PET-OMat-S (machine-learned potential) predicts that BCoFe (space group #46) has a lowest Γ-point phonon frequency excluding acoustic modes (imaginary reported as negative) of 158.9 cm⁻¹. DFT (LDA) gives α-germanium(II) telluride a lowest Γ-point phonon frequency excluding acoustic modes (imaginary reported as negative) of 84.97 cm⁻¹. MACE-MPA-0+D3(BJ) (machine-learned potential) gives ordered Ga0.75Al0.25As (space group #156) (+1.5% uniaxial strain along [0001], other dimensions held) a lowest Γ-point phonon frequency excluding acoustic modes (imaginary reported as negative) of 49.89 cm⁻¹. DFT-PBEsol gives Ba2HfZrO6 (space group P4/mmm) (-2.4% biaxial strain in the (110) plane, other dimensions held) a lowest Γ-point phonon frequency excluding acoustic modes (imaginary reported as negative) of 85.44 cm⁻¹, an average high-frequency dielectric constant of 4.845 and a direction-averaged n(0) of 2.201. PET-MAD-S 1.6 (machine-learned potential) gives Hf2SiN4 (space group I-42d) a lowest Γ-point phonon frequency excluding acoustic modes (imaginary reported as negative) of 100.4 cm⁻¹. PBE+D3(BJ) gives zinc-blende CdTe (space group F-43m) (+3.6% uniaxial strain along [001], other dimensions held) a lowest Γ-point phonon frequency excluding acoustic modes (imaginary reported as negative) of 144.6 cm⁻¹. vdW-DF gives AgLaZn (space group #187) a lowest Γ-point phonon frequency excluding acoustic modes (imaginary reported as negative) of 99.49 cm⁻¹. DFT (r2SCAN) gives CdI3K (space group #221) a lowest Γ-point phonon frequency excluding acoustic modes (imaginary reported as negative) of -33.83 cm⁻¹. EAM (force field) predicts that hcp zirconium (+2% biaxial strain in the (10-10) plane) has a lowest Γ-point phonon frequency excluding acoustic modes (imaginary reported as negative) of 84.06 cm⁻¹. DFT (r2SCAN) predicts that a sheet of GaS has a lowest Γ-point phonon frequency excluding acoustic modes (imaginary reported as negative) of 72.88 cm⁻¹. DFT-PBEsol gives hcp elemental cadmium (space group #194) (+0.75% uniaxial strain along [11-20]) a lowest Γ-point phonon frequency excluding acoustic modes (imaginary reported as negative) of 41.11 cm⁻¹. PET-MAD-S 1.6 (machine-learned potential) gives O10Ta3V (space group #6) a lowest Γ-point phonon frequency excluding acoustic modes (imaginary reported as negative) of -156.2 cm⁻¹. DFT (r2SCAN) predicts that N2NbZr (space group #123) has a lowest Γ-point phonon frequency excluding acoustic modes (imaginary reported as negative) of 83.49 cm⁻¹. SevenNet-0 (machine-learned potential) predicts that Ge2O6SnZr (space group #107) has a lowest Γ-point phonon frequency excluding acoustic modes (imaginary reported as negative) of -261.1 cm⁻¹. PBE+D3(BJ) gives As2Cl2InTa (space group #6) a lowest Γ-point phonon frequency excluding acoustic modes (imaginary reported as negative) of -58.69 cm⁻¹. PET-MAD-S 1.6 (machine-learned potential) predicts that AgAsCa (space group #189) (-0.8% biaxial strain in the (0001) plane) has a lowest Γ-point phonon frequency excluding acoustic modes (imaginary reported as negative) of 76.29 cm⁻¹.